## Hf2TaSe6, neutral Ta_Hf center in a sheet, supercell of 36 atoms
r2SCAN meta-GGA results
vertical height h between the lowest and highest atoms: 3.247 Å
average outward relaxation of the first-neighbor shell around the defect: -0.026 Å
largest displacement magnitude among host-lattice atoms: 0.166 Å

## cubic niobium-three-tin, Bi_Nb center, 1 of 24 replaced
DFT (PBEsol) results
density of electronic states g(E) within roughly 0.4 eV on either side of the Fermi level: 0.912 states/eV per atom